DFT results

At the DFT-r2SCAN level, Sc2ZrCu9 (R-3m) shows a DOS at the Fermi level of 0.79 per eV per atom.